First-principles data

CsRb3Tl2Ag2Te4 (Pm, #6) by DFT-HSE06 → computed smallest direct gap 2.047 eV
Ga2BP3 (P3m1, #156), uniaxial strain ∥ [0001]: +2.4%, transverse dimensions constant by evGW0@r2SCAN → computed smallest direct gap 1.879 eV
KLiO (Cmce), +2.25% shear strain between [100] and [010] by GW (G₀W₀@PBEsol) → computed smallest direct gap 4.606 eV
Cs2SiClBr5 (I4mm) by DFT-HSE06 → computed smallest direct gap 3.191 eV
PbCd2ZnSe4 (Pm, #6) by DD-RSH-CAM → computed smallest direct gap 2.240 eV
ordered Rb0.8Na0.2H (R-3m, #166) by DFT-HSE06 → computed smallest direct gap 3.944 eV, hole mass (harmonic mean over directions) 1.566 m_e, shear modulus (Hill average) 6.27 GPa, Young's modulus (Hill average) 16.21 GPa, elastic constant C11 18.94 GPa, elastic constant C12 12.45 GPa
Be4HgS5 (R3m, #160) by evGW0@PBEsol → computed smallest direct gap 2.150 eV
GaAs by DFT-HSE06 → computed smallest direct gap 1.388 eV [measured: band gap 1.4 eV (cubic, 298 K)]